Crystal	Symmetry	System	Functional	Median mean free path Λ of thermal energy carriers [nm]	Median v_g of heat-carrying phonons [km/s]	Median phonon lifetime (heat-carrying modes) [ps]
La2NTeF	I-4m2	at 600 K	r²SCAN	7.4	2.2	3.4
AgAlP2S6	C2	at 300 K	r²SCAN+rVV10	15	2.5	5.2
KCrV2O7	P2/c	at 300 K	r²SCAN+U	19	3.0	5.7
bismuth selenoiodide	Pnma	at 300 K	r²SCAN+rVV10	11	1.1	9.5
KNdGeS4	P2_1	at 300 K	r²SCAN+rVV10	15	2.0	6.7
V2O2(CN2)	P-3m1	at 600 K	r²SCAN	5.7	3.8	1.3
Ba5SeS4	Immm	at 600 K	r²SCAN+rVV10	34	1.9	14
KSmF4	Pnma	at 600 K	r²SCAN	6.5	2.4	2.6
SbSeI	Pnma	at 600 K	r²SCAN+rVV10	6.0	1.4	4.3
TbS	Fm-3m	at 300 K	r²SCAN	520	2.9	170
Cu2BeSiS4	I-42m	at 300 K	r²SCAN	130	3.2	34
SnSiF6	C2/c	at 300 K	r²SCAN	3.4	1.8	2.2
tapiolite iron(II) tantalate	-	at 300 K	r²SCAN+U	24	2.9	6.5
YGe2	Cmmm	at 300 K	r²SCAN	5.3	2.0	2.5
Ni4GeSi3	P21/m	at 300 K	r²SCAN	41	3.6	9.7
La2Mn2O3Se2	I4/mmm	at 300 K	r²SCAN	4.1	2.6	2.2
chalcopyrite ZnGeSb2	-	at 300 K	r²SCAN+rVV10	240	2.2	110
scandium chloride	R-3	at 300 K	r²SCAN+rVV10	17	2.2	6.7
trirutile Al2TeO6	-	at 300 K	r²SCAN	97	4.6	16
copper diphosphide	P2_1/c	at 600 K	r²SCAN	22	3.4	6.5
SrPdO3	Cmcm	at 300 K	r²SCAN	45	3.2	14
FeSn2(BO3)2	C2/m	at 300 K	r²SCAN+U+rVV10	15	2.0	7.4
silver tantalate	Pnma	at 300 K	r²SCAN	3.1	3.0	1.0
SrAu2Te2	P-3m1	at 300 K	r²SCAN+rVV10	10	1.2	7.0